Calculated properties

When hexagonal Cu1 Ni1 Si1 Sr1 (P-6m2, hexagonal) is calculated with PET-OMat-S (machine-learned potential), the second-order elastic constant C44 is 14.96 GPa, the ν (Hill average) is 0.301, the vL (polycrystal) is 4.692 km s⁻¹, the transverse sound velocity vt of the polycrystalline aggregate is 2.502 km s⁻¹ and the ΘD (elastic) is 311.1 K.
We ran SCAN on tetragonal Cd2 Mg3 Se5 (I-4m2, tetragonal) and found that its calculated VBM–CBM gap is 2.00 eV.
We ran HLE17 on Rb2SiP2 (Ibam) and found that its hole effective mass mh* harmonically averaged over directions is 1.238 m_0.
When HfZrZnIn (P4mm) is calculated with HSE, the formation energy from the elements is -0.24 eV/atom.
When monoclinic Ag2 Au1 Cl6 Cs3 (C2/m, monoclinic) is calculated with HSE, the formation energy from the elements is -1.32 eV/atom.
When hexagonal F1 Se1 Y1 (P63mc, hexagonal) (in the unit cell of BiSeF) is calculated with GGA-PBEsol, the static relative permittivity is 17.1.
We ran HSE on hexagonal Al1 B4 Mo1 (P6/mmm, hexagonal) (-0.8% [1-100] uniaxial strain) and found that its V/N is 8.5 Å³ per atom.
When tetragonal Bi3 Ga1 Hf2 (P-4m2, tetragonal) (-1.5% biaxial strain parallel to (001)) is calculated with HSE, the V/N is 23.4 Å³ per atom.
We ran r²SCAN on α-YC2 ((001) biaxial strain, ε∥ = +2%, ε⊥ = 0) and found that its average distance from each atom to its closest neighbor is 1.677 Å, its shortest C nearest-neighbour distance is 1.293 Å and its first-shell C bond distance (max.) is 1.293 Å.
When rhombohedral Cd2 Mg1 Te4 Zn1 (R3m, rhombohedral) is calculated with HSE, the calculated VBM–CBM gap is 1.74 eV.
When tetragonal Ni1 V1 (P4/mmm, tetragonal) is calculated with LDA, the compression modulus is 247 GPa.
We ran r2SCAN+D3(BJ) on Na2CdSiSe4 (I-4) and found that its electron band mass is 0.25 m_0.